WVS3Se (P3m1, #156), neutral vacant sulfur site (site 3 of 3), 24-atom supercell, referenced to the pure elements; PBE+D3(BJ); formation energy E_f: 2.08 eV
Tl6Al4Ga2S3Se9 (Cm, #8); MACE-MPA-0 (machine-learned potential) (remark: doubtful: it includes the strain energy of another functional's geometry); excess enthalpy over a mechanical mixture of P3m1 Tl2Ga2SSe3 and P3m1 Tl2Al2SSe3: -5.566 meV per atom
GeBiSbTe4 (R3m, #160), isolated sheet, 2 monolayers; rev-vdW-DF2; mean nearest-neighbour distance: 2.999 Å; out-of-plane distance between the outermost atoms: 25.24 Å; mean interlayer spacing ⟨d⟩: 14.06 Å
Ag2AlGaAs2I2(100) surface (C2, #5), 12.3 Å thick; GGA-PBEsol; EA: 4.12 eV